Calculated properties

Compound	Space group	experiment	Method	ΔE_f [eV per atom]
orthorhombic NbTa₂Si₆	C222	-	PET-OMAD-S (machine-learned potential)	-0.61
CaCu5-type lanthanum pentanickel	-	formation enthalpy -157.8 kJ/mol (298 K, direct reaction calorimetry)	MACE-MPA-0 (machine-learned potential)	-0.28
AlNbN2	R-3m	-	DFT (LDA)	-1.48
cubic BiTaK₂O₆	Fm3̄m	-	WC	-1.96